Relaxed structures from a DFT study of Ta on Zr's site at the coherent twin boundary through the cations on (111) in ZrN (Fm-3m)

They can include metastable forms and reference structures, such as a clean host or a free molecule. Learned potentials proposed many of the starting structures, and made any amorphous part.

A guest at one site (N126TaZr125), relaxed in r2SCAN:
252
Lattice="9.7285 0 0 -4.8643 8.4252 0 0 0 37.2119" pbc="T T T"
Ta 1.621 0.936 1.283
Zr 4.852 0.935 1.274
Zr 8.12 0.935 1.274
Zr 0.007 3.734 1.274
Zr 3.236 3.734 1.274
Zr 6.486 3.745 1.277
Zr -1.627 6.564 1.274
Zr 1.621 6.553 1.277
Zr 4.869 6.564 1.274
N 0.03 1.855 2.56
N 3.213 1.855 2.56
N 6.486 1.868 2.578
N -1.618 4.683 2.578
N 1.621 4.679 2.585
N 4.861 4.683 2.578
N -3.243 7.524 2.56
N -0.002 7.49 2.585
N 3.245 7.49 2.585
Zr 0.006 0.003 3.893
Zr 3.237 0.003 3.893
Zr 6.486 0.004 3.901
Zr -1.617 2.806 3.897
Zr 1.621 2.801 3.893
Zr 4.86 2.806 3.897
Zr -3.243 5.622 3.897
Zr -0.004 5.615 3.901
Zr 3.246 5.615 3.901
N 6.486 3.745 5.234
N 1.621 0.936 5.251
N 4.861 0.932 5.252
N 8.111 0.932 5.252
N 0.005 3.743 5.252
N 3.238 3.743 5.252
N -1.62 6.558 5.252
N 1.621 6.553 5.253
N 4.863 6.558 5.252
Zr -0.001 1.873 6.559
Zr 3.244 1.873 6.559
Zr 6.486 1.875 6.554
Zr -1.623 4.68 6.554
Zr 1.621 4.681 6.564
Zr 4.866 4.68 6.554
Zr -3.243 7.488 6.559
Zr 0 7.489 6.564
Zr 3.243 7.489 6.564
N 0 0 7.839
N 3.242 0 7.839
N 6.486 0.003 7.839
N -1.622 2.809 7.84
N 1.621 2.808 7.839
N 4.865 2.809 7.84
N -3.243 5.616 7.84
N -0.002 5.615 7.839
N 3.245 5.615 7.839
Zr 1.621 0.936 9.243
Zr 4.864 0.937 9.242
Zr 8.107 0.937 9.242
Zr -0.001 3.744 9.242
Zr 3.244 3.744 9.242
Zr 6.486 3.745 9.242
Zr -1.622 6.552 9.242
Zr 1.621 6.553 9.243
Zr 4.865 6.552 9.242
N 0 0 10.645
N 3.243 0 10.645
N -1.621 2.808 10.644
N 1.621 2.809 10.645
N 4.864 2.808 10.644
N -3.243 5.617 10.644
N 0.001 5.617 10.645
N 3.242 5.617 10.645
N 1.621 8.424 10.645
Zr 0 1.872 11.924
Zr 3.243 1.872 11.924
Zr 6.486 1.873 11.924
Zr -1.622 4.68 11.924
Zr 1.621 4.68 11.924
Zr 4.865 4.68 11.924
Zr -3.243 7.489 11.924
Zr 0 7.489 11.924
Zr 3.243 7.489 11.924
N 1.621 0.936 13.234
N 4.865 0.936 13.234
N 8.107 0.936 13.234
N 0 3.745 13.234
N 3.243 3.745 13.234
N 6.486 3.745 13.235
N -1.621 6.553 13.234
N 1.621 6.553 13.234
N 4.864 6.553 13.234
Zr 0 0 14.587
Zr 3.243 0 14.587
Zr 6.486 0 14.588
Zr -1.621 2.808 14.587
Zr 1.621 2.808 14.587
Zr 4.864 2.808 14.587
Zr -3.243 5.617 14.587
Zr 0 5.617 14.588
Zr 3.243 5.617 14.588
N 0 1.872 15.908
N 3.243 1.872 15.908
N 6.486 1.872 15.908
N -1.622 4.681 15.908
N 1.621 4.68 15.908
N 4.864 4.681 15.908
N -3.243 7.489 15.908
N 0 7.489 15.908
N 3.243 7.489 15.908
Zr 1.621 0.936 17.221
Zr 4.865 0.936 17.221
Zr 8.107 0.936 17.221
Zr 0 3.745 17.221
Zr 3.243 3.745 17.221
Zr 6.486 3.745 17.221
Zr -1.621 6.553 17.221
Zr 1.621 6.553 17.221
Zr 4.864 6.553 17.221
N 0 0 18.551
N 3.243 0 18.551
N 6.486 0 18.551
N -1.621 2.808 18.551
N 1.621 2.808 18.551
N 4.864 2.808 18.551
N -3.243 5.617 18.551
N 0 5.617 18.551
N 3.243 5.617 18.551
Zr 0 1.872 19.881
Zr 3.243 1.872 19.881
Zr 6.486 1.872 19.881
Zr -1.622 4.681 19.881
Zr 1.621 4.681 19.881
Zr 4.864 4.681 19.881
Zr -3.243 7.489 19.881
Zr 0 7.489 19.881
Zr 3.243 7.489 19.881
N 1.621 0.936 21.194
N 4.864 0.936 21.194
N 8.107 0.936 21.194
N 0 3.745 21.194
N 3.243 3.745 21.194
N 6.486 3.745 21.194
N -1.621 6.553 21.194
N 1.621 6.553 21.193
N 4.864 6.553 21.194
Zr 0 0 22.515
Zr 3.243 0 22.515
Zr 6.486 0 22.515
Zr -1.621 2.808 22.515
Zr 1.621 2.808 22.515
Zr 4.864 2.808 22.515
Zr -3.243 5.617 22.515
Zr 0 5.617 22.515
Zr 3.243 5.617 22.515
N 0 1.872 23.868
N 3.243 1.872 23.868
N 6.486 1.873 23.868
N -1.622 4.68 23.868
N 1.621 4.681 23.868
N 4.865 4.68 23.868
N -3.243 7.489 23.868
N 0 7.489 23.868
N 3.243 7.489 23.868
Zr 1.621 0.936 25.177
Zr 4.864 0.936 25.177
Zr 8.107 0.936 25.177
Zr 0 3.745 25.177
Zr 3.243 3.745 25.177
Zr 6.486 3.745 25.179
Zr -1.621 6.553 25.177
Zr 1.621 6.553 25.178
Zr 4.864 6.553 25.177
N 0 0 26.457
N 3.243 0 26.457
N 6.486 0 26.458
N -1.621 2.808 26.457
N 1.621 2.808 26.457
N 4.864 2.808 26.457
N -3.243 5.617 26.457
N 0 5.617 26.458
N 3.243 5.617 26.458
Zr 0 1.872 27.86
Zr 3.243 1.872 27.86
Zr 6.486 1.872 27.86
Zr -1.621 4.681 27.86
Zr 1.621 4.68 27.86
Zr 4.864 4.681 27.86
Zr -3.243 7.489 27.86
Zr 0 7.489 27.86
Zr 3.243 7.489 27.86
N 0 0 29.263
N 3.243 0 29.263
N 6.486 0 29.263
N -1.622 2.809 29.262
N 1.621 2.809 29.263
N 4.865 2.809 29.262
N -3.243 5.616 29.262
N 0 5.617 29.263
N 3.243 5.617 29.263
Zr 1.621 0.936 30.54
Zr 4.864 0.937 30.544
Zr 8.107 0.937 30.544
Zr 0 3.744 30.544
Zr 3.243 3.744 30.544
Zr 6.486 3.745 30.544
Zr -1.622 6.553 30.544
Zr 1.621 6.553 30.542
Zr 4.865 6.553 30.544
N 0 1.872 31.851
N 3.242 1.872 31.851
N 6.486 1.869 31.852
N -1.619 4.682 31.852
N 1.621 4.683 31.853
N 4.862 4.682 31.852
N -3.243 7.489 31.851
N 0.002 7.488 31.853
N 3.241 7.488 31.853
Zr 0.002 0.001 33.205
Zr 3.24 0.001 33.205
Zr 6.486 0 33.207
Zr 1.621 2.806 33.205
Zr 4.866 2.81 33.204
Zr 8.105 2.81 33.204
Zr 0 5.617 33.207
Zr 3.243 5.617 33.207
Zr 6.486 5.614 33.204
N 1.621 0.936 34.528
N 4.861 0.937 34.525
N 8.11 0.937 34.525
N 0.001 3.742 34.525
N 3.242 3.742 34.525
N 6.486 3.745 34.524
N -1.624 6.555 34.525
N 1.621 6.553 34.54
N 4.866 6.555 34.525
Zr 0.006 1.869 35.842
Zr 3.237 1.869 35.842
Zr 6.486 1.873 35.833
Zr -1.622 4.68 35.833
Zr 1.621 4.676 35.841
Zr 4.865 4.68 35.833
Zr -3.243 7.496 35.842
Zr -0.004 7.491 35.841
Zr 3.247 7.491 35.841
N 0.034 0.02 37.185
N 3.209 0.02 37.185
N 6.486 0.004 37.166
N -1.619 2.807 37.162
N 1.621 2.769 37.185
N 4.862 2.807 37.162
N -3.243 5.619 37.162
N -0.003 5.615 37.166
N 3.246 5.615 37.166
